crystal  system  method  remark  total electron-impact ionization cross section at the peak [Å²]  peak position of the electron-impact ionization cross section [eV]
gaseous Mo(NH2)2  name: diamidomolybdenum  binary-encounter-Bethe (BEB) theory on Hartree-Fock orbitals with an ωB97M-V threshold  not checked against measurements; Hartree-Fock's electronic state may differ from DFT's  10.7  72
gaseous RhMe3  name: trimethylrhodium  binary-encounter-Bethe (BEB) theory on Hartree-Fock orbitals with an ωB97M-V threshold  not checked against measurements; Hartree-Fock's electronic state may differ from DFT's  15.5  74
gaseous TaF4(OSiMe3)  name: tetrafluoro(trimethylsiloxo)tantalum  binary-encounter-Bethe (BEB) theory on Hartree-Fock orbitals with an ωB97M-V threshold  not checked against measurements; Hartree-Fock's electronic state may differ from DFT's  18.6  94
gaseous SeMe(SH)  name: methyl(sulfanyl)selenium  binary-encounter-Bethe (BEB) theory on Hartree-Fock orbitals with an ωB97M-V threshold  not checked against measurements  11.2  62